DFT results

PBEsol+D3 gives Sr<sub>2</sub>SnSiGe (Pm, monoclinic) a ΔH<sub>f</sub> of -0.58 eV atom⁻¹.
DFT-HSE06 predicts that BaSrCdBr<sub>6</sub> (Imm2, orthorhombic) has a ΔH<sub>f</sub> of -1.86 eV atom⁻¹.
DFT-r2SCAN gives TiMoC2 (R3m) a ΔH<sub>f</sub> of -0.64 eV atom⁻¹.
RPA@r2SCAN predicts that PbB<sub>2</sub>Se<sub>2</sub>S<sub>2</sub> (C2, monoclinic) has a ΔH<sub>f</sub> of -0.49 eV atom⁻¹.
DFT-r2SCAN predicts that Cs<sub>2</sub>Na<sub>2</sub>ZrS<sub>3</sub>Se (P1, triclinic) has a ΔH<sub>f</sub> of -1.57 eV atom⁻¹.
RPA@r2SCAN gives TaGeAs (I4mm, tetragonal) a ΔH<sub>f</sub> of -0.27 eV atom⁻¹.
SevenNet-0 (machine-learned potential) predicts that Ag<sub>2</sub>CdSiSSe<sub>3</sub> (Cm, monoclinic) has a ΔH<sub>f</sub> of -0.39 eV atom⁻¹.
DFT-HSE06 gives Mg<sub>2</sub>AgZnHg<sub>2</sub> (C2/m, monoclinic) a ΔH<sub>f</sub> of -0.09 eV atom⁻¹.
DFT-HSE06 predicts that Hf<sub>3</sub>C<sub>2</sub>N (P-3m1, trigonal) (remark: doubtful: it includes the strain energy of another functional's geometry) has a ΔH<sub>f</sub> of -1.37 eV atom⁻¹.
TM predicts that Rb2ZnGeS4 (I-42m) has a ΔH<sub>f</sub> of -0.97 eV atom⁻¹.
DFT-r2SCAN gives Hg<sub>3</sub>Zn<sub>3</sub>Se<sub>5</sub>Te (P3m1, trigonal) a ΔH<sub>f</sub> of -0.47 eV atom⁻¹.
MACE-MPA-0 (machine-learned potential) gives YCuIn (C2/m, monoclinic) a ΔH<sub>f</sub> of -0.39 eV atom⁻¹.
r2SCAN+D3(BJ) gives NbW<sub>2</sub>S<sub>4</sub> (C2/m, monoclinic) a ΔH<sub>f</sub> of -0.83 eV atom⁻¹.
MACE-MPA-0 (machine-learned potential) gives ordered Cd<sub>0.75</sub>Hg<sub>0.25</sub>Te (R3m, rhombohedral) a ΔH<sub>f</sub> of -0.42 eV atom⁻¹.
DFT-PBEsol predicts that In2Ga3P3TeSe2 (Pmm2) has a ΔH<sub>f</sub> of -0.38 eV atom⁻¹.
MACE-MPA-0 (machine-learned potential) gives Zr<sub>3</sub>Ti<sub>3</sub>Ge<sub>2</sub>Sb (P-62m, hexagonal) a ΔH<sub>f</sub> of -0.68 eV atom⁻¹.